Compound; Symmetry; Case; Theory; Remark; Result
Ru3NbTaTi; Amm2; -1.2% (010) biaxial strain; r2SCAN meta-GGA; -; "density of states within about 0.2 eV of the Fermi level 0.743 states/eV per atom; energy relative to the unstrained cell 5.701 meV/atom; mean in-plane stress, positive in tension -4.640 GPa"
Si3C; R3m; uniaxially strained by -2% along [0001]; DFT (PBEsol); -; "density of states within about 0.2 eV of the Fermi level 0.209 states/eV per atom; mean Fermi velocity 7.617 10⁵ m/s"
SiTi; I-4m2; -; DFT (PBEsol); -; "density of states within about 0.2 eV of the Fermi level 0.404 states/eV per atom; mean Fermi velocity 3.967 10⁵ m/s"
AuC6; P6/mmm; at p = 9 GPa; DFT (PBE); -; density of states within about 0.2 eV of the Fermi level 0.140 states/eV per atom
Zr2AlC MAX phase; P63/mmc; -; DFT (PBEsol); -; density of states within about 0.2 eV of the Fermi level 0.322 states/eV per atom
SnFe4Ti2C; R-3m; -; DFT (PBEsol); doubtful; density of states within about 0.2 eV of the Fermi level 0.371 states/eV per atom
AgCo2Ir; P4/mmm; -; MS2; -; "density of states within about 0.2 eV of the Fermi level 0.715 states/eV per atom; mean Fermi velocity 4.148 10⁵ m/s; spin polarisation near the Fermi level -45.56 %; largest spin moment on one atom 2.088 μB"
MoGeSi; P4/mmm; -; r2SCAN meta-GGA; -; density of states within about 0.2 eV of the Fermi level 0.103 states/eV per atom
TiCu; P4/mmm; -; r2SCAN meta-GGA; doubtful; "density of states within about 0.2 eV of the Fermi level 0.546 states/eV per atom; spin polarisation near the Fermi level -15.64 %"
mercury(II) phosphide; Pn-3m; -; DFT (PBEsol); -; density of states within about 0.2 eV of the Fermi level 0.378 states/eV per atom
Sn8AuAg; C222; using the NiAuSn8 cell parameters; LAK; -; density of states within about 0.2 eV of the Fermi level 0.383 states/eV per atom
Pt6GeSi2; P-6; +3% biaxial strain in the (0001) plane; DFT (PBEsol); -; "density of states within about 0.2 eV of the Fermi level 0.195 states/eV per atom; energy relative to the unstrained cell 12.62 meV/atom; mean in-plane stress, positive in tension 4.428 GPa"
ScRuCd2; Fm-3m; on the lattice of ScRuGa2; r2SCAN+SOC; -; "density of states within about 0.2 eV of the Fermi level 0.935 states/eV per atom; mean Fermi velocity 3.673 10⁵ m/s"
rock-salt HfN; Fm-3m; -1.6% biaxial strain in the (001) plane; r2SCAN meta-GGA; -; "density of states within about 0.2 eV of the Fermi level 0.289 states/eV per atom; mean Fermi velocity 11.25 10⁵ m/s; energy relative to the unstrained cell 13.37 meV/atom; mean in-plane stress, positive in tension -12.11 GPa"
PdNi; R-3m; using the NiCu cell parameters; r2SCAN meta-GGA; -; "density of states within about 0.2 eV of the Fermi level 0.783 states/eV per atom; mean Fermi velocity 4.573 10⁵ m/s; spin polarisation near the Fermi level -59.56 %; largest spin moment on one atom 0.810 μB"
CrNbN2; P4/mmm; -; DFT-LDA; -; "density of states within about 0.2 eV of the Fermi level 0.459 states/eV per atom; mean Fermi velocity 5.861 10⁵ m/s; spin polarisation near the Fermi level 0.51 %; largest spin moment on one atom 1.997 μB"
Pt5W2Ta3; P4/mmm; -; DFT (PBEsol); -; density of states within about 0.2 eV of the Fermi level 0.693 states/eV per atom
VWS4; P-6m2; (0001) plane strained biaxially by +1%, remaining dimensions unchanged; PBE+D3(BJ); -; "density of states within about 0.2 eV of the Fermi level 0.297 states/eV per atom; spin polarisation near the Fermi level -45.13 %; largest spin moment on one atom 0.648 μB"
L21 FeCo2Si; -; -; DFT (PBEsol); doubtful; "density of states within about 0.2 eV of the Fermi level 0.806 states/eV per atom; spin polarisation near the Fermi level -54.33 %; shear modulus (Hill average) 89.23 GPa; Young's modulus (Hill average) 236.6 GPa; Poisson's ratio (Hill average) 0.326; longitudinal speed of sound in a polycrystal 6.635 km/s"
NbMoS2Se2; P3m1; -; r2SCAN+rVV10; -; density of states within about 0.2 eV of the Fermi level 0.447 states/eV per atom
ZrSSe; R3m; using the MoSSe cell parameters; PBE+D3(BJ); -; "density of states within about 0.2 eV of the Fermi level 0.714 states/eV per atom; mean Fermi velocity 2.521 10⁵ m/s"
MgPbSn; Fmmm; on the lattice of AgPbSn; LDA (VWN); -; density of states within about 0.2 eV of the Fermi level 0.453 states/eV per atom
IrTe2; P-3m1; -; RPBE; -; "density of states within about 0.2 eV of the Fermi level 0.687 states/eV per atom; mean Fermi velocity 4.547 10⁵ m/s"
rock salt scandium mononitride; -; uniaxially strained by -2.4% along [110]; DFT (PBE); -; density of states within about 0.2 eV of the Fermi level 0.027 states/eV per atom
SnMo3; P6_3/mmc; -; PW91; -; density of states within about 0.2 eV of the Fermi level 0.624 states/eV per atom
NiPdSi; P-62m; -; r2SCAN meta-GGA; -; density of states within about 0.2 eV of the Fermi level 0.233 states/eV per atom
Mn2ScLuO6; P-3m1; -; DFT (PBEsol); -; "density of states within about 0.2 eV of the Fermi level 0.134 states/eV per atom; largest spin moment on one atom 3.500 μB"
ordered Hf0.25Ti0.75N; Cmmm; -1% (001) biaxial strain; revTPSS; -; density of states within about 0.2 eV of the Fermi level 0.400 states/eV per atom
Ta2SiS2; R-3m; (0001) plane strained biaxially by -1.5%, remaining dimensions unchanged; PBE+D3(BJ); -; "density of states within about 0.2 eV of the Fermi level 0.402 states/eV per atom; energy relative to the unstrained cell 6.078 meV/atom; mean in-plane stress, positive in tension -3.517 GPa"
CaSbO3; Pm-3m; using the SrSbO3 cell parameters; r2SCAN meta-GGA; -; density of states within about 0.2 eV of the Fermi level 0.131 states/eV per atom
Zn2ScGe2; I4/mmm; -; WC; -; density of states within about 0.2 eV of the Fermi level 0.328 states/eV per atom
AuNiSn2; P-6m2; -3.6% biaxial strain in the (0001) plane; SCAN; -; "density of states within about 0.2 eV of the Fermi level 0.322 states/eV per atom; energy relative to the unstrained cell 32.08 meV/atom; mean in-plane stress, positive in tension -7.094 GPa"